First-principles data

Task: estimate the r2SCAN+U result for Lu2NiO4 (Pnma).
Answer: volume per atom 12 A^3/atom

Task: estimate the r2SCAN+U result for KCo3Ru4O12 (Im-3).
Answer: crystallographic density D_x 6.49 g cm⁻³, energy relative to competing phases 29 meV per atom and density of states at the Fermi energy 0.25 per eV per atom

Q: What does r2SCAN+rVV10 give for Y2GeS (I41/amd)?
A: The calculated bandgap energy is 0.0 eV.

Q: What does r²SCAN give for Mn4N3 (P4/mmm)?
A: The volume per atom is 10 A^3/atom.

Task: estimate the r²SCAN result for Pt2Au2IrO5 (Pmn2_1).
Answer: ΔH_f -0.5 eV/atom

As measured, InF3 (R-3c) has a formation enthalpy of -3.081 eV/atom.
Task: estimate the r²SCAN result for InF3 (P6_322) (non-spin-polarized).
Answer: ΔH_f -2.8 eV/atom

Q: What does r²SCAN give for TiMo2In (P4/nmm)?
A: The crystallographic density D_x is 8.06 g cm⁻³, the energy relative to competing phases is 78 meV per atom, the E_coh per atom is 4.69 eV/atom and the density of states at the Fermi energy is 0.64 per eV per atom.

Q: What does r²SCAN give for Tb2Mo3Si4 (P2_1/c)?
A: The volume per atom is 17 A^3/atom.

Q: What does r²SCAN give for Y3TcO7 (C222_1)?
A: The bulk modulus is 153 GPa.

Q: What does r²SCAN give for LiScO2 (R-3m)?
A: The ΔH_f is -3.2 eV/atom.

Q: What does r²SCAN give for Mn6Co3Sn7 (R-3m)?
A: The crystallographic density D_x is 7.72 g cm⁻³, the energy relative to competing phases is 140 meV per atom, the E_coh per atom is 3.51 eV/atom and the density of states at the Fermi energy is 0.47 per eV per atom.

Task: estimate the r2SCAN+rVV10 result for AgZn2BSe4 (I-42m).
Answer: volume per atom 21 A^3/atom

Task: estimate the r2SCAN+U result for Cu2Ni2O5 (C2/m).
Answer: crystallographic density D_x 6.12 g cm⁻³, energy relative to competing phases 61 meV per atom and density of states at the Fermi energy 0.28 per eV per atom

Task: estimate the r²SCAN result for Sc2Ir2B (Cmcm).
Answer: ΔH_f -0.8 eV/atom

Q: What does r²SCAN give for Nb10V14GaSn7H2 (Pmm2)?
A: The largest atom-resolved magnetic moment is 1.55 μ_B, the μ_0M_s is 0.00 T and the modulus of the electron spin polarization P(E_F) is 3 %.

Task: estimate the r²SCAN result for the (01-13) face of ZrMnAs2 (P-3m1).
Answer: surface energy γ 0.6 J m-2